Computed values

WMoC2 (P-3m1), (10-10) surface, 7.6 Å film; DFT (PBE); average DOS within approximately ±0.2 eV of the Fermi level 0.400 states/eV per atom
cadmium chloride (R-3m, No. 166), isolated sheet, 4 layers thick; vdW-DF-cx; cleaving energy 0.30 J m-2
BaCu2As2 (I4/mmm, No. 139), antimony-on-arsenic substitution, substitution level 1/10; SevenNet-l3i5 (machine-learned potential); energy of substitution 0.08 eV
HfWO4(010) surface (Cmmm, No. 65), t_film = 3.5 Å; DFT (PBEsol); surface energy σ 1.23 J m-2